{"compound": "rhombohedral ScPO3", "space_group": "No. 160", "method": "DFT-PBEsol", "elastic stiffness coefficient c33 [GPa]": 79.29, "elastic stiffness coefficient c44 [GPa]": 20.90, "polycrystalline Poisson's ratio ν (Hill average)": 0.374, "v_L (polycrystal) [km s⁻¹]": 6.564, "isotropic aggregate V_S [km s⁻¹]": 2.947, "Debye temperature Θ_D from the average sound velocity [K]": 409.9}
{"compound": "Lu3Ru2Ni", "space_group": "P4/mmm", "method": "DFT-r2SCAN", "elastic stiffness coefficient c33 [GPa]": 216.6, "elastic stiffness coefficient c44 [GPa]": 47.33, "polycrystalline Poisson's ratio ν (Hill average)": 0.297, "v_L (polycrystal) [km s⁻¹]": 4.067, "isotropic aggregate V_S [km s⁻¹]": 2.187, "Debye temperature Θ_D from the average sound velocity [K]": 277.5}